- Ti3GeO8 [P2/m, no. 10]: HSE volume 10.1 Å³ per atom
- hexagonal ZnTiO3: r²SCAN lattice thermal conductivity in its best direction at 300 K by the Boltzmann equation in r2SCAN 6.54 W/(m K), rise in the lattice thermal conductivity in r2SCAN at 300 K with one isotope of each element 0.87 %
- Zn2GeSiAs4 [I-4, no. 82]: HSE lattice thermal conductivity in its best direction at 300 K by the Boltzmann equation in HSE06 19.33 W/(m K), rise in the lattice thermal conductivity in HSE06 at 300 K with one isotope of each element 3.34 %
- RuSi4P4 [P1, no. 1]: time-dependent r²SCAN main peak of electron energy loss by TDDFT 19.8 eV
- Al2BiSb [I-42d, no. 122]: AMSET without the carriers' screening of phonons (r²SCAN's bands fitted to HSE06's, with spin-orbit coupling) Seebeck coefficient with 10¹⁹ holes per cm³ at 600 K by AMSET 330 μV/K, rate at which polar phonons scatter holes in the pure crystal at 600 K 18.0 per ps
- Nb3Mo2Ru [P-3m1, no. 164]: r²SCAN width of the hyperbolic range of photon energy 0.00 eV, chroma C* 4, lightness L* 83.8, redness a* 0.00, yellowness b* 4, least plasma energy over polarisations 5.95 eV
- Ag2Ga2TeS3 [C2]: r²SCAN+rVV10 volume 23.2 Å³ per atom
- Zn2GeSiP4 [I-4, no. 82], (100) face: r²SCAN+rVV10 surface energy 1.20 J/m²